K2FeC4O4 (Fddd), substitutional Re impurity at the Fe site (Re_{Fe}), on 1 of 4 sublattice sites by r2SCAN+rVV10 → M_tot per cell 1 μB, maximum site-projected spin moment 0.042 μB
iodine (I) (C2), substitutional Se dopant (Se_{I}) (site 3 of 4), on 1 of 24 sublattice sites by r2SCAN+D3(BJ) → M_tot per cell 1 μB, maximum site-projected spin moment 0.421 μB
LaCoN3 (C2/m), Fe substituting for Co, 12.5% Fe by WC → M_tot per cell 1 μB, maximum site-projected spin moment 1.044 μB
K2NaIrCl6 (I4/m), neutral H interstitial (H_{i}), 30-atom simulation cell by GGA-PBEsol → M_tot per cell 1 μB
SbS (P-3m1), neutral antisite S on the Sb sublattice (S_{Sb}) (site 3 of 3), 36-atom simulation cell by LDA (remark: doubtful) → M_tot per cell 0.000 μB, maximum site-projected spin moment 0.000 μB
2H-WS2 (P63/mmc), Ag substituting for W, 1 in 8 by r2SCAN+D3(BJ) (remark: doubtful) → M_tot per cell 0.271 μB, maximum site-projected spin moment 0.040 μB
In2Al2P3As (P3m1), neutral Al vacancy (next to 1 As and 3 P), 32-atom cell by r2SCAN+D4 (remark: doubtful: the moment doesn't fit the electron count, so bands are partly filled on this k-mesh) → M_tot per cell 1.554 μB, maximum site-projected spin moment 0.293 μB
strontium trisulfide (SrS3) (Aea2), substitutional Lu impurity at the Sr site (Lu_{Sr}), with 25% lutetium by r2SCAN+rVV10 → M_tot per cell 1 μB, maximum site-projected spin moment 0.243 μB
NaTl2MnCl6 (I4/m), neutral Tl self-interstitial (Tl_{i}), 30-atom simulation cell by LDA → M_tot per cell 13 μB, maximum site-projected spin moment 4.457 μB
LiBaBi (P4/nmm), neutral Bi vacancy (V_{Bi}), 24-atom simulation cell by r2SCANh (remark: doubtful) → M_tot per cell 0.500 μB, maximum site-projected spin moment 0.040 μB
Ba2V3O9 (P2_1), substitutional Bi impurity at the vanadium site (Bi_{V}) (site 3 of 3), on 1 of 6 sublattice sites by GGA-PBEsol → M_tot per cell 0.000 μB, maximum site-projected spin moment 0.000 μB
Fr4AuCl3 (Cmmm), neutral Au vacancy (V_{Au}), 32-atom simulation cell by r²SCAN → M_tot per cell 1 μB, maximum site-projected spin moment 0.022 μB